Computed values

r²SCAN on r²SCAN+rVV10 geometries run on clean amorphous InGaZnO4 surface, surface Ga atom (bonded to 4 O, and to N of the adsorbate; 2.0 Å below the adsorbate-free surface's top heavy atom) beside intact adsorbed Hf(NMe2)4, adsorbate coverage of 0.86 per nm² (remark: one small patch, and a learned potential made the glass; partly dissociated, with a bond stretched by over 18%) finished: Q_Bader of Ga (ground state) = 1.90 e, Ga Bader charge (core-hole state, incl. hole charge) = 2.26 e